Within hybrid DFT (HSE06), a nearest-neighbor Mg_In–F_O pair in bixbyite In₂O₃ [Ia3̄] (charge +1, spin 1/2, on the In site with 6 O at a mean 2.18 Å, about C1 symmetry, nucleus: In with 6 O at 2.14 to 2.19 Å, 2.19 Å from the atom with the most spin) (remark: the isotropic part lacks core polarization) is found to have a Fermi contact hyperfine parameter a of ¹¹⁵In of -126 MHz and an axial hyperfine parameter b for indium-115 (with A∥ = a + 2b) of -3.25 MHz.